[transition-state theory on rev-vdW-DF2//r²SCAN+rVV10] bare Ru(0001) surface, reaction [C4H10O3P]H* + Hf(OtBu)4 → [C4H10O3P]Hf(OtBu)3* + tBuOH (Hf(OtBu)4 = tetrakis(tert-butoxo)hafnium) at a full inhibitor layer of butylphosphonic acid (bound by BuPO3H2 → PC4H10O3* + ½ H2; 5.7 per nm²), cell footprint 1.57 nm², gas pressure set to 10 Pa (remark: not checked against measurements; from a constrained structure, not a true saddle; its electronic state is in doubt; the final products' energy is unknown; the reference layer relaxed to a lower form; with estimated vibrations): log₁₀ of the net reaction rate per surface site (s⁻¹) at 150 °C, side reactions ignored = -59.9, log₁₀ of the net reaction rate per surface site (s⁻¹) at 250 °C, side reactions ignored = -49.4, log₁₀ of the net reaction rate per surface site (s⁻¹) at 350 °C, side reactions ignored = -42.3
[transition-state theory on ωB97M-V//r²SCAN+rVV10] a-Si3N4 with 4.3 NH2/nm² and 4.3 NH/nm², reaction N-H* + HfCl4 → N-HfCl3* + HCl at a full inhibitor layer of HCOOH (bound by HCOOH + NH2* → CHO2* + NH3; 4.3 per nm²), less one molecule per cell,, cell footprint 1.16 nm², gas pressure set to 10 Pa (remark: not checked against measurements; its edge-sharing tetrahedra may be unusually reactive; one patch of a glass that a learned potential made; the slab has a lower form; with estimated vibrations): log₁₀ of the net reaction rate per surface site (s⁻¹) at 150 °C, side reactions ignored = -6.3, log₁₀ of the net reaction rate per surface site (s⁻¹) at 250 °C, side reactions ignored = -2.5, log₁₀ of the net reaction rate per surface site (s⁻¹) at 350 °C, side reactions ignored = -0.3
[transition-state theory on HSE06-D3(BJ)//r²SCAN+rVV10] OH-terminated amorphous Al2O3 (7.2 OH nm⁻²), reaction O-H* + Ru(C6H6)(chd) → O-Ru(chd)(C6H6·H)* (Ru(C6H6)(chd) = (benzene)(1,3-cyclohexadiene)ruthenium), cell footprint 1.11 nm², gas pressure set to 10 Pa (remark: r2SCAN+rVV10 missed its lab check on sticking probabilities; a lower path may exist; includes a surface proton's move; one patch of a glass that a learned potential made; the product can fall back, so it assumes a further step that takes 1 s; the slab has a lower form; with estimated vibrations): log₁₀ of the net reaction rate per surface site (s⁻¹) at 150 °C, side reactions ignored = -16.4, log₁₀ of the net reaction rate per surface site (s⁻¹) at 250 °C, side reactions ignored = -15.2, log₁₀ of the net reaction rate per surface site (s⁻¹) at 350 °C, side reactions ignored = -15.2, log₁₀ of the net reaction rate per surface site (s⁻¹) at 450 °C, side reactions ignored = -15.2
[transition-state theory on rev-vdW-DF2//r²SCAN+rVV10] amorphous SiO2 with 4.1 OH per nm², reaction C2H3O2* + H2O → AcOH + OH* at a full inhibitor layer of acetic acid (bound by AcOH + OH* → C2H3O2* + H2O; 3.4 per nm²), 1.45 nm² cell, gas at 10 Pa (remark: r2SCAN+rVV10 missed its lab check on layers' densities and losses; one patch of a glass that a learned potential made; the loss may only thin the layer; the saddle covers only part of the step; the slab has a lower form): log₁₀ of the net reaction rate per surface site (s⁻¹) at 150 °C, side reactions ignored = 0.5, log₁₀ of the net reaction rate per surface site (s⁻¹) at 250 °C, side reactions ignored = 0.4, log₁₀ of the net reaction rate per surface site (s⁻¹) at 350 °C, side reactions ignored = 0.3, log₁₀ of the net reaction rate per surface site (s⁻¹) at 450 °C, side reactions ignored = 0.3
[transition-state theory on rev-vdW-DF2//r²SCAN+rVV10] bare W(110) surface, reaction HfCp2Cl2 → HfC10H8Cl* + H* + H* + Cl* (in which further bonds part too; HfCp2Cl2 = dichlorobis(cyclopentadienyl)hafnium), cell footprint 1.13 nm², gas pressure set to 10 Pa (remark: this method missed its lab check on sticking probabilities; other bonds change too; the adsorbed molecule has a nearly broken bond; the saddle covers only part of the step; the saddle may be that of another motion; with estimated vibrations): log₁₀ of the net reaction rate per surface site (s⁻¹) at 150 °C, side reactions ignored = 4.1, log₁₀ of the net reaction rate per surface site (s⁻¹) at 250 °C, side reactions ignored = 4.1, log₁₀ of the net reaction rate per surface site (s⁻¹) at 350 °C, side reactions ignored = 4.0, log₁₀ of the net reaction rate per surface site (s⁻¹) at 450 °C, side reactions ignored = 4.0
[transition-state theory on r²SCAN+rVV10] bare TiN(100), reaction [C4H9S]* + Mo(PhEt)2 → [C4H9S]Mo(PhEt)* + PhEt (Mo(PhEt)2 = bis(ethylbenzene)molybdenum) at a full inhibitor layer of butanethiol (bound by BuSH → C4H9S* + ½ H2; 5.6 per nm²), 1.78 nm² cell, gas at 10 Pa (remark: not checked against measurements; a structure isn't fully relaxed; from a constrained structure, not a true saddle; its electronic state is in doubt; the final products' energy is unknown; the reference layer relaxed to a lower form; with estimated vibrations): log₁₀ of the net reaction rate per surface site (s⁻¹) at 150 °C, side reactions ignored = -66.0, log₁₀ of the net reaction rate per surface site (s⁻¹) at 250 °C, side reactions ignored = -53.7, log₁₀ of the net reaction rate per surface site (s⁻¹) at 350 °C, side reactions ignored = -45.3
[transition-state theory on ωB97M-V//r²SCAN+rVV10] amorphous HfO2 with 6.7 OH per nm², reaction [C2H3O2]* + HfCl4 → Cl* + [C2H3O2]HfCl3* at a full inhibitor layer of acetic acid (bound by AcOH + OH* → C2H3O2* + H2O; 6.7 per nm²), less one molecule per cell,, 1.19 nm² cell, gas at 10 Pa (remark: not checked against measurements; an unconfirmed saddle; in the adsorbed product the ligand only bridges to the surface; one patch of a glass that a learned potential made; the product can fall back, so it assumes a further step that takes 1 s; with estimated vibrations): log₁₀ of the net reaction rate per surface site (s⁻¹) at 150 °C, side reactions ignored = -3.9, log₁₀ of the net reaction rate per surface site (s⁻¹) at 250 °C, side reactions ignored = -0.9, log₁₀ of the net reaction rate per surface site (s⁻¹) at 350 °C, side reactions ignored = -0.4